First-principles data

We ran Boltzmann equation in PET-MAD, on a structure that the potential relaxed and DFT didn't on monoclinic Au2GaInS4 (space group P2/m, monoclinic) (temperature: 300) and found that its relative coherence contribution to the lattice thermal conductivity at room temperature (BTE, machine-learned potential) is 4 %, its MLIP-BTE ratio of four-phonon to total scattering for heat-conducting modes at room temperature is 12 % and its phonon MFP at 50% of cumulative κL at room temperature from the Boltzmann transport equation with an MLIP is 36.9 nm. When YRhH3 (space group Pm-3m) is calculated with DFT-PBEsol, the square-wire resistivity ρ (w = 8 nm, T = 300 K) is 19.9 micro-ohm cm. We ran DFT-HSE06 on NaCuTe (space group Pnma) and found that its theoretical direct band gap is 1.60 eV. When orthorhombic AlGa (space group Cmcm, orthorhombic) is calculated with DFT-r2SCAN, the mean atomic volume is 16.8 Å^3/atom.